crystal, case, method, remark, result
"near-interface Si dangling bond (back bonds: 2 Si, 1 O) in HfSiO4 on Si(001)", "0.6 Å into the Si from interface 2, the lower (001) face of Si against HfSiO4, total charge +1, reaction: Si-H + H on an anion → bare Si + H2", HSE06, one path at one site in one model; this method missed its lab check, "saddle-point energy measured from the separated neutral dangling bond, H2 in vacuum and a hole at the valence band maximum of silicon -0.15 eV; EFS relative to isolated DB⁰ + H2(g) + h⁺ at the Si VBM -0.26 eV"
SiO2/Si(001), "Si dangling bond (backed by three Si, a centre of the Pb family) near the interface, 0.9 Å into the Si from interface 1, total charge +1, reaction: Si-H + H on an anion → bare Si + H2", HSE06, one path at one site in one model; the H2 is bound to the site; may include a change elsewhere in the stack; this method missed its lab check, "saddle-point energy measured from the separated neutral dangling bond, H2 in vacuum and a hole at the valence band maximum of silicon 0.62 eV; EFS relative to isolated DB⁰ + H2(g) + h⁺ at the Si VBM 0.14 eV"
"near-interface Si dangling bond (back bonds: 2 Si, 1 O) in HfO2 on Si(001)", "0.4 Å into the Si from interface 1, the upper (001) face of Si against HfO2, total charge +1, reaction: among the atoms of Si-H + H in a bond of the channel, a step that breaks Si-H, Si-O and Si-H and forms Si-Si, Si-H, O-H and Hf-O", r²SCAN, one path at one site in one model; a more direct path may be much lower; not checked against measurements, "saddle-point energy measured from the separated neutral dangling bond, H2 in vacuum and a hole at the valence band maximum of silicon 0.62 eV"
a Si dangling bond (backed by two Si and one O) near the interface of Al2O3 on Si(001), "0.6 Å into the Si from interface 2, the lower (001) face of Si against Al2O3, total charge +1, reaction: Si-H + H on an anion → bare Si + H2", HISS, one path at one site in one model; the same calculation in HSE06 missed its lab check, "saddle-point energy measured from the separated neutral dangling bond, H2 in vacuum and a hole at the valence band maximum of silicon -0.10 eV; EFS relative to isolated DB⁰ + H2(g) + h⁺ at the Si VBM -0.38 eV"